With HSE06, we obtain for the YTlSeTe (11-20) surface in P-6m2 (4.2-Å-thick slab) an average nearest-neighbor distance ⟨d_NN⟩ of 2.940 angstrom, a slab thickness d between the centres of the outermost atoms of 2.777 angstrom and a closest atom–atom distance of 2.714 angstrom. Calculations on a Sb substitutional on Si (Sb_Si) in Cu2ZnSiSe2Te2 in C2 (1 in every 4 substituted) with LDA (remark: doubtful: it includes the strain energy of another functional's geometry) yield a substitutional energy of 1.06 eV. Calculations on VSn3S4Se4 in P2/m with r2SCAN+D3(BJ) yield a DOS near E_F (about ±0.4 eV) of 0.269 states/eV per atom, a spin polarization P close to the Fermi level of 48.07 % and a maximum site-projected spin moment of 1.263 μ_B. Calculations on Mg6AuZn in I4/mmm with PBEsol yield a bulk modulus of 48 GPa.